At the RPBE-D3//r2SCAN+rVV10 level, aniline adsorbed on amorphous Ta2O5 with 4.7 OH per nm² (adsorbed as the whole molecule, 0.79 per square nanometre) (remark: not checked against measurements; one small patch, and a learned potential made the glass; the surface is metastable, as it has a lower form) shows an energy of adsorption, negative when adsorption is favorable of -1.25 eV.

According to ωB97M-V/SMD//B3LYP-D4 with no outer waters, aqueous [ReO3(C4H5O6)(H2O)] (distorted octahedral, singlet, ligand bound by 1 alcohol O and 1 carboxyl O, protonated at alcohol O and carboxyl O ×2; ligand, in any protonation state: L-tartrate) has a HOMO energy of -10.582 eV, a LUMO eigenvalue (state may have diffuse character) of -0.485 eV, a continuum solvation free energy ΔG_solv of -158.2 kJ/mol and a μ of 12.84 D.

According to HSE06 on r2SCAN geometries, an In atom (bonded to 5 O; 3.62 Å from the defect) at an O vacancy (charge 0; the missing O was bonded to 1 In, 1 Ga and 1 Zn; nearest metals Zn at 1.5 Å, Ga at 1.7 Å, In at 2.5 Å, In at 3.1 Å and Ga at 3.4 Å) in non-crystalline In–Ga–Zn oxide with [In]:[Ga]:[Zn] = 3:2:1 (remark: such values missed their lab check, which had only other elements; a learned potential made the glass) has an indium-115 quadrupolar coupling C_Q of 205 MHz.

At the G0W0@ωB97X-D3(BJ)//ωB97X-D3(BJ) level, gaseous CH3CF2 (name: 1,1-difluoroethyl radical) (remark: not checked against measurements) shows a binding energy of occupied level 13, counted from the highest, with levels of like energy grouped of 19.4 eV, a binding energy of occupied level 14, counted from the highest, with levels of like energy grouped of 21.8 eV, a binding energy of occupied level 15, counted from the highest, with levels of like energy grouped of 25.3 eV, a binding energy of occupied level 16, counted from the highest, with levels of like energy grouped of 38.0 eV and a binding energy of occupied level 17, counted from the highest, with levels of like energy grouped of 39.5 eV.

According to r2SCAN+rVV10 with HSE06 band edges, copper substituting for germanium in ordered GeSe₀.₂₅S₀.₇₅ (P-1) (ordered-alloy host, defect on the 2i Wyckoff position with 2 S and 1 Se neighbours (mean distance 2.48 Å), growth extreme that favours the defect, μ_Cu − μ_Cu(elemental) = -0.37 eV, μ_Ge − μ_Ge(elemental) = 0 eV) (remark: the defect may not keep this charge in a larger cell; not checked against measurements) has a charge-state +1 formation energy (EF at the VB maximum) of 1.40 eV.

At the PBE0-D3(BJ)//ωB97X-D3(BJ) level, the addition reaction MoO₂Br₂ + HCOOH → MoO(HCOO)(OH)Br₂ in the gas phase (remark: not checked against measurements) shows a reaction enthalpy ΔHr (298 K) of 5.5 kJ/mol.

According to PW6B95-D3(BJ)//ωB97X-D3(BJ), the gas-phase ligand exchange Si(OCH3)4 + AlCl3 → SiCl(OCH3)3 + Al(CH3O)Cl2 (remark: not checked against measurements) has a reaction enthalpy ΔHr (298 K) of 23.9 kJ/mol.

At the PBEsol on HSE06 geometries level, a pair made of lithium substituting for gallium and a lithium interstitial defect in monoclinic Ga₂O₃ (charge 0, spin 1/2, on the Ga site with 4 O at a mean 1.84 Å, about C1 symmetry, nucleus: Ga with 4 O at 1.82 to 1.87 Å, 3.26 Å from the atom with the most spin) (remark: a lower, rearranged state exists; the sign means little, as η is near 1) shows a ⁶⁹Ga nuclear quadrupole coupling eQV_zz/h of 15.7 MHz.

According to HISS, an F-decorated As vacancy near the interface of In₀.₅Ga₀.₅As grown pseudomorphically on InP(001) (0.8 Å deep in In₀.₅Ga₀.₅As, measured from interface 1) (remark: one site in one model; its depth differs with its charge; not checked against measurements) has a binding energy of F relative to a free F atom (positive if bound), charge state 0 before and after binding of 5.31 eV and an energy cost of removing the bound F as a free atom with EF at the conduction band edge of In₀.₅Ga₀.₅As of 5.28 eV.

At the rev-vdW-DF2 level, the reaction Ru(CH3)Cp(CO)2* → Ru(CH2)Cp(CO)2* + H* on Ru(0001) precovered with 10.1 O per nm² (in-plane cell area 1.59 nm²) (remark: this method missed its lab check on clean surfaces' barriers) shows a reaction barrier measured from the adsorbed reactant of 1.51 eV.

According to TASK on r2SCAN geometries, F-43m BAs with [Mg_B] = 2.3×10²¹ cm⁻³ (6.25% of B sites) (neutral dopants on a regular lattice, r2SCAN cell of the dopant-free crystal, SOC off) (remark: not checked against measurements) has an unfolded spectral weight at the Fermi wave vector kF of 58 %, a projection of the band onto Mg atoms at the Fermi surface of 3.0 % and a Fermi-surface band character from the original atom on the dopant site, before substitution of 2.6 %.

According to r2SCAN-D4//ωB97X-D3(BJ), an intermediate of the gas-phase reaction Ru(C2H5)Cp(CO)2 + C6H5OH → Ru(OC6H5)Cp(CO)2 + C2H6 (singlet, in which the incoming O or N is bound to a CO's carbon; second reactant: a molecular model of a phenolic hydroxyl; surface modeled: an oxidised carbon mask, or a resist) (remark: not checked against measurements) has an enthalpy relative to the separated reactants at 298 K of 73.9 kJ/mol.

At the TASK on r2SCAN geometries level, Zn2SnO4 (P4122) with Ce on 25% of the Sn sites (3.1×10²¹ cm⁻³) (periodic array of neutral dopants, at the undoped r2SCAN lattice, no spin-orbit coupling) (remark: not checked against measurements) shows a shift of the lowest split CBM level upon doping of 0.304 eV, a spectral weight of the lowest CBM-derived level of 52 %, a conduction band edge shift ΔEc on doping (second-lowest split level) of 0.534 eV and an unfolded spectral weight of the second-lowest component of the split conduction band minimum of 29 %.

According to r2SCAN+rVV10, the reaction Hf-O + H2 → Hf-H + H-O of one molecule with one Hf-O bond in La₂Hf₂O₇ (amorphous) (at one 1.98 Å bond of the attacked HfO6 unit, selected for low transition-state energy, the leaving O bound to 1 Hf and 2 La at 106° and 128° from the bond) (remark: a learned potential made the glass; other bonds change too; rough, as the saddle's unstable mode wasn't resolved; the attacked bond doesn't fully break; the energy may include a settling of the glass) has a ΔE_ZPE at the TS (vs. free gas + empty glass) of 0.15 eV.

At the r²SCAN level, an excess Nb atom in non-crystalline Ru₃₇Ta₃₇N₂₆ (relaxation started from the biggest holes in the network, averaged over sites) (remark: a learned potential made the glass) shows a Bader charge of Nb at the saddle point of the lowest-barrier hop of 1.40 e, a VB(Nb) at the TS of the lowest-Ea hop of 13.1 Å³, a μ(Nb) at the saddle point, lowest-barrier hop of 0 Bohr magnetons and a nearest-neighbour distance of Nb at the saddle point of the lowest-barrier hop of 2.06 Å.

At the r2SCAN on HSE06 geometries level, Au on Zr's site in monoclinic ZrO2 (P21/c) (charge -2, spin 1/2, about C1 symmetry, nucleus: Zr with 7 O at 2.07 to 2.30 Å, 3.05 Å from the atom with the most spin) shows a spin density integrated over the atom's Voronoi cell of 0.000 electrons.

According to LAK on r2SCAN geometries, a Zn atom (bonded to 4 O; 3.64 Å from the defect) at interstitial H (charge +1; as a hydroxyl; nearest metals Zn at 2.3 Å, Zn at 2.5 Å, Zn at 2.5 Å, Zn at 2.6 Å and Zn at 2.7 Å) in amorphous Ga-Zn oxide (Ga:Zn = 1:5) (remark: such values missed their lab check; a learned potential made the glass; the sign means little, as η is near 1) has a zinc-67 quadrupolar coupling C_Q of -16.3 MHz.

At the r2SCAN molecular dynamics level, the recoil ejection of Cl from the surface of initially bare cubic TaN(100), then modified (N replaced by 3 Cl: 5.2 per nm²) (momentum imparted along the outward normal to the topmost atom, Cl, held to the surface by 4 Cl-Ta bonds, 0.77 nm² surface cell at 0 K) (remark: not checked against measurements; the fragment may still share charge with the slab where its flight was stopped) shows a threshold recoil energy Eth of 4.90 eV and a threshold recoil energy normalized to the frozen-atom removal energy of 1.03.

According to binary-encounter-Bethe (BEB) theory on G0W0 levels//ωB97X-D3(BJ), gaseous SiMe3(iBu) (name: isobutyltrimethylsilane) (remark: this method missed its lab check) has a total electron ionization (EI) cross-section maximum of 25.2 Å².

At the transition-state theory on r2SCAN+rVV10 level, the ligand transfer F* + BBr3 → Br* + BFBr2, which hands Br to a top Zr atom (originally bonded to 6 F) on β-ZrF₄(-111) surface (surface area of 1.80 nm² per cell) (remark: this method missed its lab check on barriers) shows a log10 of the pseudo-first-order rate constant in s⁻¹ per free site, from the gas at 1 Torr and 150 °C of 1.0, a log10 of the pseudo-first-order rate constant in s⁻¹ per free site, from the gas at 1 Torr and 250 °C of 1.0, a log10 of the pseudo-first-order rate constant in s⁻¹ per free site, from the gas at 1 Torr and 350 °C of 0.9, a log10 of the rate constant (s⁻¹) from the adsorbed state at 150 °C of 6.7, a log10 of the rate constant (s⁻¹) from the adsorbed state at 250 °C of 7.8 and a log10 of the rate constant (s⁻¹) from the adsorbed state at 350 °C of 8.4.

At the r2SCAN molecular dynamics level, the recoil ejection of HfF2 from the surface of fluorinated monoclinic HfO₂(001) with 7.6 bridging F per nm² (outward-normal kick to the whole HfF₂ group incl. shared ligands, 4 Hf-O and 2 F-Hf bonds to the surface, Hf 1.13 Å below the highest atom, 1.06 nm² cell, 0 K) (remark: not checked against measurements) shows a residual outward E_trans of escaped HfF₂O (est., E_recoil = 15.99 eV) of 0.84 eV, a residual outward E_trans of escaped HfF₂O (est., E_recoil = 17.04 eV) of 2.48 eV, a residual outward E_trans of escaped HfF₂O (est., E_recoil = 19.36 eV) of 5.01 eV and a residual outward E_trans of escaped HfF₂O (est., E_recoil = 25 eV) of 10.53 eV.

At the r²SCAN level, an N vacancy with added F near the interface of pseudomorphic Al0.25Ga0.75N on GaN(0001) (1.0 Å into the Al0.25Ga0.75N from interface 1, the Ga face, (0001), of GaN against Al0.25Ga0.75N) (remark: one site in one model; the same calculation in HSE06 missed its lab check) shows a Fermi level position above the GaN VBM where the stable charge state changes between +2 and 0 of 2.16 eV.

According to r2SCAN+rVV10 on r2SCAN geometries, cleavage through a sheet of Ir on Ti sites in the (100) plane of TiN (Fm-3m) (2.79 Ir per nm² or 1 per 4 primitive cells of the plane, neutral cell, cut between atomic planes 2.12 Å apart, with Ti and N outermost on both sides) (remark: not checked against measurements; may depend on the slab's thickness) has a segregation energy per Ir atom from the bulk to the relaxed fracture surface (negative for an embrittler) of -1.23 eV, a relative change in relaxed W_sep vs. the pure crystal of -15.4 % and a relaxed W_sep (total for the two surfaces) of 3.03 J/m^2.

According to r²SCAN, an O atom (bonded to 1 In, 1 Ga and 2 Zn; 3.92 Å from the defect) at interstitial H (charge -1; as H on metal; nearest metals Ga at 1.6 Å, Ga at 1.8 Å, Ga at 2.8 Å, In at 3.0 Å and Ga at 3.2 Å) in non-crystalline In–Ga–Zn oxide with [In]:[Ga]:[Zn] = 1:2:1 (remark: not checked against measurements; a learned potential made the glass; usually not the lowest form at this charge; without the cell's charged background, about 0.2 eV higher per unit of positive charge; with the core hole its sign may differ) has an O 1s BE shift (initial state only) vs. mean O BE of the defect-free film of 0.10 eV and an initial-state O 1s core-level binding energy shift relative to the same atom in the defect-free structure of 0.01 eV.